Q: What does HSE06 give for Cr on Ba's site in tetragonal BaTiO3 (space group P4mm) (remark: the perfect host is probably unstable at 0 K; a further charge may be stable; a charge may not be stable; this method missed its lab check)?
A: The highest stable charge is 4 e.

Task: estimate the vdW-DF2 result for atomic H adsorbed on θ-TaN(0001), with a full layer of NH in the places of the next N (coverage of 1.12 nm⁻²) (remark: not checked against measurements; an idealized termination).
Answer: adsorption energy (negative if bound) -2.36 eV and adsorption energy (against half a free H2 molecule) 0.09 eV

Task: estimate the r2SCAN result for an O atom (bonded to 2 In and 1 Ga; 2.80 Å from the defect) at an O vacancy holding two H (charge 0; as two H on metals; the missing O was bonded to 1 In, 1 Ga and 1 Zn; nearest metals Ga at 1.7 Å, Zn at 1.8 Å, In at 2.7 Å, Zn at 2.8 Å and In at 3.5 Å) in amorphous InGaZnO4 of low density (5.24 g/cm³) (remark: such values missed their lab check; a learned potential made the glass).
Answer: quadrupole coupling C_Q of ¹⁷O 5.13 MHz and field-gradient asymmetry η 0.56

Task: estimate the RPBE on r2SCAN geometries result for Au migration by the vacancy mechanism in TiN (space group Fm-3m) (on N's site, paired with a vacancy of N) (remark: the same calculation in r2SCAN missed its lab check).
Answer: activation energy of diffusion at a fixed vacancy concentration 3.05 eV

Task: estimate the LDA on r2SCAN+rVV10 geometries result for a polar o-phase (Pca21) Hf₀.₅Zr₀.₅O₂ (001) film with 6 layers of metal ions and vacuum on both sides (polar axis c, Hf and Zr in alternate planes, 1×2 cell, with 2 × (OH⁻ added on the positive face and H⁺ added on the negative face), doped with 2 Y for Hf and 1 O vacancy per 53 Å² cell, dopants in the outermost cation layer at the polarization's negative face) (remark: the same calculation in r2SCAN+rVV10 missed its lab check; the doped film is only metastable with the dopants in the middle; includes a lasting rearrangement of the host with the dopants in the middle).
Answer: segregation energy from the film's middle (negative if favorable) -0.398 eV per Y

Task: estimate the DD-r2SCAN result for the Hᵢ–Fᵢ complex in monoclinic HfO₂ (space group P2₁/c) (overall spin moment 1 μB when the defect charge is -1, 0 μB when it is -2, metastable arrangement when it is -1) (remark: one charge is never the lowest (negative U); the pair isn't bound at some charges; the host also self-traps holes; such values missed their lab check).
Answer: vertical emission energy if radiative (hole capture at charge -2) 1.54 eV and vertical photoionization energy (hole release from charge -1) 5.46 eV

Q: What does rev-vdW-DF2 give for Mo(CO)6 adsorbed on Mo(110) precovered with 11.4 H per nm² (1.75 nm² cell) (remark: this method missed its lab check on clean surfaces)?
A: The adsorption energy (negative if bound) is -3.77 eV and the change in adsorption energy from the clean surface (positive if weaker) is 0.92 eV.

Task: estimate the rev-vdW-DF2 result for an ordered monolayer of the sulfonic acid C12H26O3S (R-SO3H → RSO3* + H*, R = dodecyl, H* on a surface anion) on bare anatase TiO2(101) (5.17 molecules per nm², 2 per cell).
Answer: number of gauche bonds in the tails 0 per cell, mean number of bonds to the surface 1 per molecule and mean bond length from the molecule's O to the surface's Ti 1.98 Å

Q: What does r2SCAN+rVV10 give for the reaction SiH4(g) → SiH3* + H* (dissociative adsorption) at neighbouring atoms of two dimers in one row (bare Si and bare Si) on 2×1-reconstructed Si(001), otherwise H-terminated (periodic surface cell, 2.36 nm²) (remark: not checked against measurements)?
A: The adsorption energy before reaction (negative if bound) is -0.24 eV and the reaction energy (from the separated reactants to the product) is -2.48 eV.

Q: What does rev-vdW-DF2 give for breakdown of CH₃CH(C)NC(CH₃)N already adsorbed on cobalt (0001) into CH₃C(N)N* and CH₃CHC* (remark: not checked against measurements)?
A: The reaction energy (each species adsorbed separately) is -0.18 eV.

Task: estimate the RPBE on rescaled r2SCAN geometries result for cleavage through a sheet of interstitial H in the (111) plane of Al (space group Fm3̄m) (3.63 H atoms/nm² (1 per 4 primitive surface cells), charge-neutral supercell, cleaved between atomic layers 2.30 Å apart) (remark: not checked against measurements).
Answer: change in the rigid work of separation per H atom (from the pure crystal's) -0.48 eV, peak traction (in rigid separation, estimated at r2SCAN's peak opening) 9.19 GPa and relative change in the peak traction (from the pure crystal's, estimated at r2SCAN's peak opening) -15.0 %

Task: estimate the r2SCAN result for the S_{O}–Li_{Zn} complex in wurtzite ZnO (space group P6₃mc) (q = -1) (remark: such values missed their lab check).
Answer: initial-state O 1s binding-energy shift from the perfect crystal (mean over 3 atoms 2.4 Å from the defect's centre) -1.09 eV and initial-state O 1s binding-energy shift from the perfect crystal (one atom 3.2 Å from the defect's centre) -0.48 eV

Q: What does r2SCAN + Boltzmann transport with a constant mean free path give for Hf1 Re1 Si1 (space group P6̄2m) (structure optimized with r2SCAN) (remark: not checked against measurements)?
A: The transverse orbital magnetoresistance Δρ/ρ (averaged over three axes, with field times mean free path at 100 T nm) is 1.1 %, the transverse orbital magnetoresistance Δρ/ρ (averaged over three axes, with field times mean free path at 1000 T nm) is 32 %, the longitudinal orbital magnetoresistance Δρ/ρ (averaged over three axes, with field times mean free path at 100 T nm) is 0.66 % and the longitudinal orbital magnetoresistance Δρ/ρ (averaged over three axes, with field times mean free path at 1000 T nm) is 12 %.

Task: estimate the transition-state theory on rev-vdW-DF2//r2SCAN+rVV10 result for the reaction MoO2Cl2 → MoO2Cl* + Cl* at a full inhibitor layer of 3-hexyne (bound by hexyne → C6H9* + ½ H2; 3.0 per nm²) on bare Pt(111) (1.67 nm² cell, gas at 10 Pa) (remark: not checked against measurements; an unconfirmed saddle; with estimated vibrations).
Answer: Arrhenius activation energy of the reaction from the adsorbed state (400 °C) 2.26 eV, log10 of the rate constant of the reaction from the adsorbed state in s⁻¹ (400 °C) -4.7, log10 of the reverse rate constant in s⁻¹ (400 °C) 9.8 and log10 of the forward rate per site in s⁻¹, ignoring the reverse reaction (400 °C) -13.3

Q: What does r2SCAN ΔSCF on r2SCAN+rVV10 geometries give for an N atom (bonded to 2 C, and to Cu of the surface) of intact adsorbed imidazole on uncovered (111) face of copper (surface coverage 1.14 nm⁻²) (remark: not checked against measurements)?
A: The initial-state part of the N 1s shift (relative to N bonded to 2 C in gaseous imidazole, after adding the adsorbate-free surface's work function) is 2.93 eV.

Q: What does ωB97M-V/SMD//B3LYP-D4 with no outer waters give for aqueous [Cu(C2H4N4)(H2O)5]²⁺ (octahedral, doublet, ligand bound by 1 ring N, protonated at ring N; ligand, in any protonation state: 3-amino-1,2,4-triazole)?
A: The HOMO energy is -9.176 eV, the LUMO energy (may be a diffuse state) is -0.967 eV, the continuum solvation energy is -882.3 kJ/mol and the dipole moment (about the center of mass) is 14.49 D.

Q: What does r2SCAN + Boltzmann transport with a constant mean free path give for Ca1 Sn1 Zn1 (space group P6₃mc) (structure optimized with r2SCAN) (remark: this method missed its lab check; the mean Hall coefficient's sign depends on the scattering that is assumed; the bands' parts of the mean Hall coefficient nearly cancel, so unequal scattering could change even its sign)?
A: The ordinary weak-field Hall coefficient at 295 K (negative if electron-like) (field along a) is -0.869 ×10⁻¹⁰ m³/C, the ordinary weak-field Hall coefficient at 295 K (negative if electron-like) (field along c) is -21.0 ×10⁻¹⁰ m³/C and the ordinary weak-field Hall coefficient at 295 K (negative if electron-like) (averaged over directions) is -7.57 ×10⁻¹⁰ m³/C.

Q: What does scalar-relativistic ωB97M-V give for a free pair of neutral rubidium and lanthanum atoms (state: lowest found, energy reference: free atoms) (remark: not checked against measurements)?
A: The interaction energy (1.4 Å apart) is 63.94 eV, the interaction energy (1.5 Å apart) is 45.28 eV, the interaction energy (1.6 Å apart) is 32.39 eV, the interaction energy (1.8 Å apart) is 16.93 eV, the interaction energy (2 Å apart) is 8.679 eV and the interaction energy (2.2 Å apart) is 4.219 eV.

Task: estimate the optB88-vdW//r2SCAN+rVV10 result for MoCl5 adsorbed on a full inhibitor layer of aniline (bound by aniline + OH* → C6H6N* + H2O; 4.5 per nm²) on amorphous Al₂O₃ surface with an OH density of 7.2 nm⁻² (simulation cell cross-section 1.11 nm²) (remark: not checked against measurements; one patch of a glass that a learned potential made; the slab has a lower form).
Answer: molecular adsorption energy (negative if bound) -0.75 eV

Q: What does r2SCAN give for interstitial hydrogen in amorphous indium zinc oxide (In:Zn = 1:2) (156-atom cell, configuration 4) (remark: a learned potential made the glass; the activation energy is too high, to judge by measurements)?
A: The long-range migration barrier from the deepest site (charge +1) is 1.15 eV.

Task: estimate the ωB97M(2)//PBE0-D3(BJ) result for gaseous MoF4.
Answer: energy of the broken-symmetry singlet relative to the triplet 36.7 kJ/mol

Q: What does ωB97M-V//ωB97X-D3(BJ) give for the gas-phase dissociative ionization e⁻ + CuCl(vtms) → Cu(vtms)⁺ (rearranged) + Cl + 2 e⁻ (vtms: vinyltrimethylsilane) (remark: not checked against measurements)?
A: The thermochemical threshold energy at 0 K is 10.49 eV.

Task: estimate the PBE0-D3(BJ)//ωB97X-D3(BJ) result for As–H bond scission on electron attachment to gas-phase AsH giving As⁻ and neutral H (remark: not checked against measurements).
Answer: thermochemical threshold energy at 0 K 1.95 eV

Task: estimate the rev-vdW-DF2 result for Mo(CO)₃ adsorbed on the Mo/N-terminated (001) surface of β-Mo₂N (remark: some starts fell apart, so it may be short-lived).
Answer: net Bader charge on the adsorbate -1.70 e, work function change on adsorption (one adsorbate per 1.08 nm²) 0.44 eV and highest harmonic wavenumber of the adsorbate 1593 cm-1